Simulation summary

Task: estimate the MACE-MPA-0 (machine-learned potential) result for Ta6PtAl2 (P-62m).
Answer: heat of formation -0.2 eV atom⁻¹

Task: estimate the WC result for Pt₂GeSi (Pmc2₁, no. 26) (remark: doubtful: it includes the strain energy of another functional's geometry).
Answer: heat of formation -0.6 eV atom⁻¹

Q: What does r2SCAN+D3(BJ)-ATM give for C₁₈H₁₀Cl₂O₂S₂ (P2₁/c, no. 14)?
A: The heat of formation is -0.2 eV atom⁻¹.

Q: What does GGA-PBEsol give for Ta2NiAs (P21/m)?
A: The heat of formation is -0.5 eV atom⁻¹.

Q: What does r²SCAN give for TaV2Mo3 (I4/mmm)?
A: The heat of formation is -0.1 eV atom⁻¹.

Task: estimate the LDA result for Co2NiAg3 (P3m1) (remark: doubtful: it includes the strain energy of another functional's geometry).
Answer: heat of formation 0.3 eV atom⁻¹

Task: estimate the rSCAN result for Hf₃Zr₂WN₆ (P3m1, no. 156) (remark: doubtful: it includes the strain energy of another functional's geometry).
Answer: heat of formation -1.6 eV atom⁻¹

Task: estimate the GGA-PBEsol result for PtCo3Ag3Cu (P-4m2).
Answer: heat of formation 0.3 eV atom⁻¹

Task: estimate the LDA result for BaAu₂SiS₃Se (C2, no. 5) (C2 order with 40% unlike pairs) (remark: doubtful: it includes the strain energy of another functional's geometry).
Answer: heat of formation -0.9 eV atom⁻¹

Task: estimate the TM result for GeO₂ (C2/m, no. 12) (remark: doubtful: it includes the strain energy of another functional's geometry).
Answer: heat of formation -1.8 eV atom⁻¹
In experiments on GeO2 (phase not stated), the formation enthalpy is -538 kJ/mol (298 K).

Q: What does GGA-PBEsol give for Y₂Si₂S₇ (C2/m, no. 12)?
A: The heat of formation is -1.2 eV atom⁻¹.

Q: What does HSE06+D3(BJ) give for C₈H₆N₂O₂S₄ (P1̄, no. 2)?
A: The heat of formation is -0.2 eV atom⁻¹.

Task: estimate the GGA-PBEsol result for Cu₂SnSiCl₁₂ (P1̄, no. 2).
Answer: heat of formation -0.8 eV atom⁻¹

Q: What does vdW-DF-cx give for Sc₂Cd (I4/mmm, no. 139) (remark: doubtful: it includes the strain energy of another functional's geometry)?
A: The heat of formation is -0.2 eV atom⁻¹.

Task: estimate the PET-MAD-S 1.6 (machine-learned potential) result for ZnAl₂HfN₄ (I4̄2m, no. 121).
Answer: heat of formation -1.3 eV atom⁻¹

Task: estimate the HSE06 result for Rb₂TaSBr₅ (I4mm, no. 107).
Answer: heat of formation -1.5 eV atom⁻¹

Task: estimate the SevenNet-l3i5 (machine-learned potential) result for Al₂AgAuO₄ (P6̄m2, no. 187).
Answer: heat of formation -1.9 eV atom⁻¹

Task: estimate the GGA-PBEsol result for Na₂LaScTe₄ (P2/m, no. 10).
Answer: heat of formation -1.2 eV atom⁻¹

Task: estimate the rSCAN result for Cs4Sr2Cl4IBr3 (Amm2) (remark: doubtful: it includes the strain energy of another functional's geometry).
Answer: heat of formation -2.4 eV atom⁻¹

Q: What does MACE-MPA-0 (machine-learned potential) give for CsTlPdSe₂ (Imm2, no. 44)?
A: The heat of formation is -0.6 eV atom⁻¹.

Q: What does HSE06 give for GePbC (I4̄m2, no. 119) (remark: doubtful: it includes the strain energy of another functional's geometry)?
A: The heat of formation is 1.0 eV atom⁻¹.

Q: What does SOGGA give for Ni₃AuSe (Pm3̄m, no. 221)?
A: The heat of formation is 0.4 eV atom⁻¹.

Q: What does r²SCAN give for TiNb₂Ga₃ (Cmmm, no. 65)?
A: The heat of formation is -0.4 eV atom⁻¹.

Q: What does PET-OMAD-S (machine-learned potential) give for In2AlPAs2 (P-3m1)?
A: The heat of formation is -0.1 eV atom⁻¹.

Q: What does GGA-PBEsol give for ZrSi₄C₅ (R3m, no. 160)?
A: The heat of formation is -0.1 eV atom⁻¹.

Q: What does rMS-RPBEl give for BaSrH₂Br₄ (P1, no. 1) (P1 order with 50% unlike pairs) (remark: doubtful: it includes the strain energy of another functional's geometry)?
A: The heat of formation is -1.6 eV atom⁻¹.

Task: estimate the MACE-MPA-0 (machine-learned potential) result for Pt₇Al₃ (C2/m, no. 12).
Answer: heat of formation -0.8 eV atom⁻¹

Task: estimate the AM05 result for Ba₄HgPb₂ (R3̄m, no. 166) (remark: doubtful: it includes the strain energy of another functional's geometry).
Answer: heat of formation -0.6 eV atom⁻¹

Q: What does HSE06 give for W2Se3Te (P-6m2) (remark: doubtful: it includes the strain energy of another functional's geometry)?
A: The heat of formation is -0.5 eV atom⁻¹.

Task: estimate the r²SCAN result for Co₂Pt₇ (P3̄1m, no. 162) (remark: doubtful: it includes the strain energy of another functional's geometry).
Answer: heat of formation -0.1 eV atom⁻¹

Q: What does rVV10 give for Co2Cu3 (R-3m)?
A: The heat of formation is 0.0 eV atom⁻¹.

Q: What does mBEEF give for AuCo2Sn2 (Pmma) (remark: doubtful: it includes the strain energy of another functional's geometry)?
A: The heat of formation is -0.1 eV atom⁻¹.